crystal; symmetry; case; functional; remark; result
adsorbed CHCCHCCF₂ → adsorbed CCCHCCF₂ + adsorbed H on θ-CuAl₂(101) with Al/Cu termination; -; -; optB88-vdW//rev-vdW-DF2; "the same calculation in rev-vdW-DF2 missed its lab check; the surface itself rearranges"; "reaction barrier measured from the adsorbed reactant 1.44 eV; energy of the activated complex relative to the reactant in the gas phase -1.74 eV"
bare β-Si3N4(0001); -; reaction Ti(NMe2)4 → Ti(NMe2)3* + NMe2* (dissociative adsorption), simulation cell of area 1.50 nm²; r2SCAN+rVV10; "not checked against measurements; other bonds change too"; energy change on forming the product from the separated reactants -6.92 eV
W_3 cluster on the clean InP(110) surface; -; lowest energy found, reactions with the surface allowed; r2SCAN+rVV10; "this method missed its lab check; an atom lies within the surface; may include a change of the surface itself; the lowest form lies wholly beneath the top layer; it reacts with the surface, and a lower structure may well be missing"; energy released per atom when isolated adatoms aggregate into the cluster (positive if exothermic) 0.96 eV
clean monoclinic HfO₂(1̄11) surface; -; "surface Hf atom (bonded to 6 O, and to F of the adsorbate; 1.3 Å below the adsorbate-free surface's top heavy atom; one of 2 alike) beside intact adsorbed BF3, coverage = 0.76/nm2"; PBEsol ΔSCF on r2SCAN+rVV10 geometries; "its lab check passed, but had no case like this; its calibration, in a metal, may not carry over; less sure for a transition metal in a compound"; BE(Hf 4f7/2) relative to E_vac of the surface prior to adsorption (single-line experimental calibration) 21.47 eV
protonolysis reaction Ti(CH₃)Cl₃ + (CH₃)₃CNH₂ → Ti((CH₃)₃CNH)Cl₃ + CH₄ in the gas phase; -; -; ωB97X-D3(BJ); -; "R_Ti–C (reacting bond in reactant 1) 2.01 Å; Mayer bond order of the reacting Ti-C bond in the first reactant 1.20; Hirshfeld charge of Ti in the first reactant 0.45 e; r(H-N) for the reacting bond of reactant 2 1.02 Å; Mayer bond order of the second reactant's reacting hydrogen–nitrogen bond 0.99"
hydroxylated monoclinic ZrO₂(1̄11) with 4.5 μ-OH per nm², after adsorbing 0.8 HCl/nm²; -; cell area 1.33 nm²; HSE06//r2SCAN+rVV10; a rebuilt layer, which a real surface needn't reach; "HOMO level of the slab's upper half relative to vacuum -7.33 eV; E_CBM − E_vac for the slab's top half -1.99 eV"
IrF₆ adsorbate on the Al/Ir-terminated IrAl(110) slab with a pre-existing Ir adlayer of 15.6 atoms nm⁻²; -; A = 1.02 nm²; rev-vdW-DF2; "this method missed its lab check on clean surfaces; the surface itself rearranges; an adsorbed state may be short-lived; it may split as it lands"; E_ads − E_ads(clean surface), positive if weaker 1.80 eV
wurtzite ZnO; P63mc; Pt migration by the interstitial mechanism, path: the lowest for long-range travel within one plane, charge 0; r²SCAN; not checked against measurements; barrier height for migration 1.30 eV